We ran DFT-r2SCAN on TiTaAlC (P6̄m2) and found that its volume per atom is 14 Å³ per atom.